DFT results

Crystal; Symmetry; Case; Theory; Remark; Result
monoclinic Br2Cr; C2/m, monoclinic; -; LDA (VWN); "not the ground state; doubtful: it includes the strain energy of another functional's geometry"; relative total energy (P42/mnm phase taken as zero) 26.23 meV atom⁻¹
rhombohedral Hf2N3V2; R3m, rhombohedral; -; PBEsol; -; enthalpy of formation -1.38 eV per atom
orthorhombic Mg4SSe2Te; Pmm2, orthorhombic; -; PBEsol; -; theoretical band gap 1.72 eV
rhombohedral FeNi; R-3m, rhombohedral; under biaxial strain of +1.5% in the (0001) plane; r2SCAN; -; theoretical band gap 0.00 eV
Fe2Pt3Ni3; P4mm; +1% biaxial strain in the (001) plane; PBEsol; -; "density of electronic states g(E) within roughly 0.2 eV on either side of the Fermi level 0.948 states/eV per atom; spin polarization around the Fermi energy -53.54 %; largest single-site spin moment (m_max) 3.039 Bohr magnetons; strain-induced change in total energy 2.005 meV atom⁻¹; mean biaxial stress (tension positive) 2.661 GPa"
trigonal Ge3Pb2Si; P3m1, trigonal; -; PBE; -; density of electronic states g(E) within roughly 0.2 eV on either side of the Fermi level 0.145 states/eV per atom
In3GaSe4; Cmmm; -1.5% uniaxial strain along [001]; r2SCAN; -; volume 24.3 Å3/atom
tetragonal PbSeSn4Te4; I4/mmm, tetragonal; under biaxial strain of +2% in the (001) plane; LDA; -; "strain-induced change in total energy 9.967 meV atom⁻¹; mean biaxial stress (tension positive) 2.534 GPa"
trigonal MgPbSeTe; P3m1, trigonal; at the lattice parameters of PbCdSeTe; PBEsol; -; average electron effective mass 0.40 mₑ
Li2Sr2CTe; Pmn21; -; PBEsol; -; "a 4.110 Å; lattice parameter b 7.515 Å; c 8.452 Å; mass per unit volume 4.183 g/cm3; ⟨d_NN⟩ 2.526 Å; shortest Te–neighbor distance in the first coordination shell 2.772 Å"
orthorhombic Fe7Pt; Cmmm, orthorhombic; -; PBE; -; "density of electronic states g(E) within roughly 0.2 eV on either side of the Fermi level 0.617 states/eV per atom; spin polarization around the Fermi energy -15.91 %; largest single-site spin moment (m_max) 2.632 Bohr magnetons"
monoclinic C4N4Nb7Ta; C2, monoclinic; under biaxial strain of +0.8% in the (001) plane; r2SCAN; -; "density of electronic states g(E) within roughly 0.4 eV on either side of the Fermi level 0.521 states/eV per atom; strain-induced change in total energy 2.280 meV atom⁻¹; mean biaxial stress (tension positive) 4.170 GPa"
orthorhombic O4TiV; Pmc2_1, orthorhombic; -; PBE; -; "a 3.808 Å; lattice parameter b 8.798 Å; c 5.909 Å; mass per unit volume 2.731 g/cm3; ⟨d_NN⟩ 1.825 Å; shortest O–neighbor distance in the first coordination shell 1.746 Å"
orthorhombic BaSe3Ti; Amm2, orthorhombic; -; WC; doubtful; density of electronic states g(E) within roughly 0.2 eV on either side of the Fermi level 0.158 states/eV per atom
monoclinic AlAs2In3P2; Cm, monoclinic; under biaxial strain of +1% in the (001) plane; PBEsol; -; "hole effective mass (harmonic mean over directions) 0.107 mₑ; strain-induced change in total energy 1.644 meV atom⁻¹; mean biaxial stress (tension positive) 1.044 GPa"
zinc-blende BiIn; -; -; LDA; -; theoretical band gap 0.00 eV